When interstitial Ba in BaV8O21 in P-1 (in the growth that favours it most) is calculated with r2SCAN with HSE06 band edges (remark: further charges may be stable), the formation energy ΔEf with the Fermi level at the center of the bandgap is -1.98 eV.